First-principles data

compound & symmetry & case & method & remark & result \\
\hline
monoclinic (P21/c) Hf0.5Zr0.5O2 with Y on 6.25% of the cation sites and compensating vacancies on 1.56% of the O sites & - & clamped to the polar phase's (001) plane at -2% biaxial strain, in its own lowest orientation, one quasi-random Hf15Zr15Y2O63 cell & DFT-LDA & not checked against measurements & ⟨ε^S⟩, static relative permittivity 17.3; static permittivity normal to the film at fixed strain, with its long axis along the film's normal and its twofold axis in the film's plane 15.0; ⟨ε_∞⟩ 5.08; smallest principal static relative permittivity, strain-clamped 14.8; intermediate principal static dielectric constant at constant strain 18.0; largest principal low-frequency dielectric constant, clamped (fixed strain) 19.0 \\
Ti(NMe2)4 adsorbed on Si0.5Ge0.5(100)-(2×1), with one H on each dimer atom & - & molecular adsorption, coverage 0.82 nm⁻² & r2SCAN+rVV10 & one random arrangement of the alloy & closest-contact distance between adsorbate Ti and surface H atoms not bonded to each other 3.17 Å; maximum adsorption-induced Ti–N bond length change 0.017 Å \\
clean Mo(110) surface & - & reaction Ru(tmm)(CO)3 → Ru(tmm)(CO)2* + CO* (Ru(tmm)(CO)3 = tricarbonyl(trimethylenemethane)ruthenium) at a full inhibitor layer of bis(dimethylamino)dimethylsilane (bound by SiMe2(NMe2)2 → SiC6H17N2* + ½ H2; 2.0 per nm²), 1.54 nm² supercell & rev-vdW-DF2//r2SCAN+rVV10 & not checked against measurements; the inhibitors move aside, over an unknown barrier & reaction energy to the adsorbed products, relative to the separated reactants -2.28 eV \\
gas-phase dissociative electron attachment e⁻ + SiHMe(OEt)2 → SiHMe(OEt)⁻ + OEt & - & - & r2SCAN-D4//ωB97X-D3(BJ) & not checked against measurements; a structure keeps a stray imaginary mode & thermodynamic threshold energy at 0 K 3.85 eV \\
(111)-oriented CoSi₂ with a bare surface ending in the atomic planes Si, Co, Si & - & surface Si atom (bonded to 3 Co and 3 Si, and to Cl of the adsorbate; level with the adsorbate-free surface's top heavy atom; one of 2 alike) beside intact adsorbed AlCl3, coverage = 0.91/nm2 & r2SCAN+rVV10 & - & minimum Si–Co bond length 2.25 Å; max. Si-Co bond distance 2.28 Å; smallest bonded Si–Si distance 2.57 Å; longest Si–Si bond length 2.61 Å; silicon–chlorine bond distance to the adsorbate 2.34 Å \\
Cr substituting for Ga at the 180° domain wall on (10-10) in wurtzite GaN & - & IDB* (zigzag) domain wall, total defect charge q = 0, one per 99 Å² of wall area & r2SCAN+rVV10 & - & shortest bond length of Cr at its most favourable position at the domain wall 1.96 Å; Bader charge on Cr at the lowest-energy domain-wall site 1.59 e; magnetic moment of Cr (at its best place at the wall) 2.65 μB; shortest chromium bond in the energetically preferred domain 1.95 Å; net Bader charge of Cr in the lower-energy domain 1.60 e; magnetic moment of Cr (in its preferred domain) 2.63 μB \\
tetragonal HfO₂ & - & C dopant on an O site (C(O)) & HSE06 hybrid DFT & - & closest carbon–oxygen distance, charge state +6 1.26 Å; Δr(C) from the lattice site, q = +6 1.98 Å; closest carbon–hafnium distance, charge state -2 2.08 Å; Δr(C) from the lattice site, q = -2 0.20 Å \\
amorphous Al2O3 with 7.2 OH per nm², carrying the product of Mo(cht)(CO)3 → Mo(cht)(CO)2* + CO & - & H2 adsorbed, 1.11 nm² cell & r2SCAN+rVV10 & one patch of a glass that a learned potential made; the slab has a lower form & μ_cell(after adsorption) − μ_cell(before adsorption), positive for the positive end outward 0.00 e Å; ΔE_ZPE of adsorption 0.07 eV; harmonic adsorption entropy at 250 °C and 1 bar -82 J/(mol K) \\
clean Cu(111) surface & - & reaction Hf(NMe2)4 → C8H23HfN4* + H* (by C-H scission; Hf(NMe2)4 = tetrakis(dimethylamido)hafnium) at a full inhibitor layer of (dimethylamino)dimethyl(octyl)silane (bound by SiMe2(nOct)(NMe2) → SiC12H28N* + ½ H2; 1.3 per nm²), less one molecule per cell,, 1.48 nm² supercell & optB88-vdW//r2SCAN+rVV10 & not checked against measurements & ΔE_TS (vs. separated reactants) -0.79 eV; E_TS − E_IS, with the adsorbed state as initial state (IS) 0.83 eV; reaction energy to the adsorbed products, relative to the separated reactants -0.85 eV \\
a-InGaZnO₄ at a low density of 4.75 g/cm³ & - & O atom (bonded to 2 In and 2 Zn; 3.68 Å from the defect) at an O vacancy holding one H (charge +1; as H on metal; the missing O was bonded to 2 In, 1 Ga and 1 Zn; nearest metals Zn at 2.1 Å, Ga at 2.2 Å, In at 2.6 Å, In at 2.7 Å and Ga at 3.3 Å) & LAK on r2SCAN geometries & such values missed their lab check; a learned potential made the glass & electric quadrupole coupling constant C_Q of the O-17 nucleus 2.23 MHz \\
reaction NH3* → NH2* + H* on Ru(0001) precovered with 1.3 dmbd per nm² & - & 1.59 nm² cell, dmbd: 2,3-dimethylbutadiene & optB88-vdW//rev-vdW-DF2 & not checked against measurements & reaction energy relative to isolated adsorbed species, without coadsorbate interactions -0.24 eV \\
gas-phase reaction Zn(iPr)Cl → ZnCl + iPr & - & - & a collision-limit estimate on ωB97M(2)//PBE0-D3(BJ) & not checked against measurements & log10 of the upper limit to the high-pressure-limit rate constant (s⁻¹) at 200 °C -11.6; log10 of the upper limit to the high-pressure-limit rate constant (s⁻¹) at 300 °C -6.3; log10 of the upper limit to the high-pressure-limit rate constant (s⁻¹) at 400 °C -2.6 \\
polar orthorhombic (Pca21) ZrO2 with Ce on 12.5% of the cation sites & - & (001) film at +2% biaxial strain, one quasi-random Zr28Ce4O64 cell & DFT-LDA & not checked against measurements & unit-cell edge length a 5.348 Å; b lattice parameter 5.169 Å; unit-cell parameter c 5.020 Å \\
substitutional defect Ir_W in an unsupported 2H-WS₂ sheet one monolayer thick & - & - & r2SCAN+rVV10 & such values missed their lab check & (2+/+) double donor level above the valence band -0.39 eV; (2+/+) double donor level below the conduction band 2.37 eV; vacuum-referenced (+2/+1) charge transition level -6.35 eV; (+/0) donor level above the valence band 0.53 eV; donor ionization energy (+/0) 1.45 eV; vacuum-referenced (+1/0) charge transition level -5.42 eV \\
aqueous [TiO(C4H2O4)(H2O)3] & - & distorted octahedral, singlet, ligand bound by 2 carboxyl O; ligand, in any protonation state: maleate & ωB97M-V/SMD//B3LYP-D4 with no outer waters & - & Ti-O(carboxyl) bond order (Wiberg) 0.55; Ti–O(oxo) Wiberg bond order 2.00; lowest Wiberg index between titanium and an aqua ligand 0.12; largest Ti–O(water) Wiberg bond index 0.33 \\
the reaction Co(Me-amd)* + O* → Co(CH3NC(CH3)NCH2)* + OH* on Co(0001) & - & Me-amd: N,N'-dimethylacetamidinate & optB88-vdW//rev-vdW-DF2 & the same calculation in rev-vdW-DF2 missed its lab check & activation barrier from reactants adsorbed at infinite separation 1.38 eV \\
otherwise hydrogen-covered germanium (110) surface & - & reaction SiH3CH3(g) → SiH2CH3* + H* (dissociative adsorption) at two bonded surface atoms (bare Ge and bare Ge), 1.36 nm² surface cell & HSE06-D3(BJ)//r2SCAN+rVV10 with a ωB97M-V cluster correction & r2SCAN+rVV10 missed its lab check on barriers & surface reaction barrier from the adsorbed reactant, E_act 0.90 eV; relative energy of the transition state (zero = separated reactants) 0.41 eV; reverse activation energy 2.18 eV; overall activation energy, largest rise from any state to a later one 0.90 eV \\
Al2O3 on Al0.25Ga0.75N(0001) & - & Al atom (bonded to 4 O at 1.71 to 1.81 Å; 2.5 Å from the defect's centre; 4.2 Å into the amorphous Al2O3 from the interface at the N face (000-1) of Al0.25Ga0.75N) at an O vacancy (charge +1; spin moment 1 μB; 3.2 Å into the amorphous Al2O3 from the interface at the N face (000-1) of Al0.25Ga0.75N) in a stack & PBEsol ΔSCF on HSE06 geometries & atoms' shifts narrowly missed their lab check; one small model of the interface; the glass has partly ordered; the mean of any spin-split line; the frozen core made Al's shifts 12% off in test molecules; includes this model's interface dipole & Al 2p core-level shift (CLS) from the mean binding energy inside the Al₀.₂₅Ga₀.₇₅N in the absence of the defect 1.53 eV \\
gas-phase reaction SnF3Cl → SnF2Cl + F & - & - & a collision-limit estimate on ωB97M(2)//PBE0-D3(BJ) & not checked against measurements & log10 of the upper limit to the high-pressure-limit rate constant (s⁻¹) at 200 °C -32.1; log10 of the upper limit to the high-pressure-limit rate constant (s⁻¹) at 300 °C -23.4; log10 of the upper limit to the high-pressure-limit rate constant (s⁻¹) at 400 °C -17.3 \\
elementary step *SiO → *O + *Si on Rh(111) & - & - & rev-vdW-DF2 & - & r(O···Si) of the scissile bond in the transition structure 2.19 Å; transition-state imaginary-mode wavenumber with immobile slab atoms, sign dropped 257 1/cm; net charge on the adsorbate at the saddle point (Bader partitioning) 0.01 e; zero-point energy correction to the forward activation energy -0.03 eV \\
(0001)-oriented LaF₃ surface & - & reaction La* + F* + Sn(acac)2(g) → La(acac)* + SnF(acac)(g) at a top La atom (originally bonded to 9 F), 1.33 nm² surface cell & ωB97M-V//r2SCAN+rVV10 & not checked against measurements & reaction energy ΔE for taking up the ligand -0.28 eV \\
reactant complex of the gas-phase ligand exchange Ni(CH2CHCH2)Cp + AlCl3 → Ni(CH2CHCH2)Cl + AlCpCl2 & - & S = 0 & ωB97X-D3(BJ) & spin-contaminated & S − S(separated reactants) at 298 K and 1 bar -169.9 J/(mol K); bond length d_C–Al of the additional bond between the two reacting species 1.98 Å; C-Al MBO (additional reactant–reactant bond) 0.87; q_Hirshfeld (first reactant fragment) 0.24 e; magnitude of the net spin population on the first reactant's atoms 0.01 \\
Si(100)-(2×1), with one H on each dimer atom & - & reaction PH2(tBu) → PH(tBu)* + H* (opening one of the surface's Si-Si bonds; PH2(tBu) = (tert-butyl)phosphine), 1.18 nm² cell, gas at 10 Pa & transition-state theory on rev-vdW-DF2//r2SCAN+rVV10 & this method missed its lab check on sticking probabilities & Arrhenius activation energy E_a with the adsorbed state as initial state, T = 250 °C 1.05 eV; log10 of the rate constant from the adsorbed state in s⁻¹ at 250 °C 2.0; log10 of the rate constant of the reverse reaction in s⁻¹ at 250 °C 1.1; lg(r_f / s⁻¹) per site, reverse reaction excluded, T = 250 °C -7.7 \\
gaseous SiMeCl⁻ & - & doublet, anion of: chloro(methyl)silicon & ωB97X-D3(BJ) & - & r(Si-C) 1.944 Å; r(Si-Cl) 2.248 Å; carbon–silicon–chlorine angle 94 degrees \\
wurtzite GaN doped with 8.33% Gd on the cation sites & - & (0001) layer, +2% biaxial strain, one quasi-random Ga₄₄Gd₄N₄₈ structure, lowest polarization-inversion path found with no constraint on the path, 48 formula units & HSE06 on r2SCAN+rVV10 geometries & 4f levels left out & calculated band gap (at the transition state) 2.69 eV \\
the reaction Ir(C2H5)Cl2* → Ir(C2H4)Cl2* + H* on Ir(111) & - & - & harmonic transition-state theory on r2SCAN+rVV10//rev-vdW-DF2 & the same calculation in rev-vdW-DF2 missed its lab check on barriers; further bonds break past the saddle & lg(k_fwd/s⁻¹) at 200 °C 13.0; lg(k_fwd/s⁻¹) at 300 °C 13.1; lg(k_fwd/s⁻¹) at 400 °C 13.1; base-10 logarithm of the per-site reverse rate constant in s⁻¹ at 300 °C and unit coverages 9.2 \\
Al segregant at the O-terminated Mo(110)/SiO₂(0001) coincidence interface (SiO₂ as α-quartz) & - & solute coverage 1 atom per 1.19 nm², 17:6 coincidence cell, 4.7° rotation, SiO₂ strained -0.9% and -4.3% & r2SCAN meta-GGA & this method missed its lab check; an idealized interface, with no sites tried inside the SiO2; the partner has distorted; the conductor would break within itself first; the fracture surfaces are metastable; the bare oxygen-rich face may have a lower form & Δ(2γ_int) per solute atom in the Rice-Wang model, solute on the Mo fracture surface (negative = embrittling) -0.23 eV; change in the Griffith work of interfacial separation due to the solute (solute on the Mo fracture surface) -0.03 J/m2 \\
the gas-phase reaction NH2CH2CH2NH2 → CH2CH2NH2 + NH2 & - & - & a collision-limit estimate on ωB97M(2)//PBE0-D3(BJ) with Lindemann falloff & not checked against measurements & log10(k_max / s⁻¹) at 300 °C in 100 Pa N₂, with k_max an upper bound on the rate constant -14.3 \\
hydrogen–argon neutral-atom pair in isolation & - & lowest-lying state found, classical elastic scattering, repulsive part of the interaction, vs. relative kinetic energy & scalar-relativistic Hartree-Fock & not checked against measurements & MTCS at 100 eV 0.799 Å²; MTCS at 300 eV 0.327 Å²; MTCS at 1000 eV 0.0905 Å²; MTCS at 3000 eV 0.0234 Å² \\
TaC & Fm-3m & vacancy-mediated migration of Co, substituting for Ta, as a complex with a vacant Ta site & PBEsol on r2SCAN geometries & not checked against measurements & solute–vacancy binding energy (positive = attractive) -0.03 eV \\
threefold-coordinated (sp²) amorphous BN & - & reaction B-N + NH3 → B-NH2 + H-N of one molecule with one B-N bond, attack on B bonded to 3 N, cleaving one typical 1.46 Å bond to N that links 3 B, at 106° and 128° to that bond & r2SCAN+rVV10 & this method missed its lab check on reaction energies; the glass is a bond-switching model; other bonds change too & reaction energy relative to the gas-phase molecule and the pristine glass (negative = exothermic) 0.16 eV \\
OH-terminated amorphous SiO₂ (4.1 OH nm⁻²) & - & band of the symmetric Si-O stretch of OH bonded to Si (mixed with the Si-O stretch of OH bonded to Si; motion of the slab's own bonds; one mode per cell), cell area 1.5 nm² & HSE06-D3(BJ) & one small patch, and a learned potential made the glass & bond length averaged over the stretching bonds 1.619 Å \\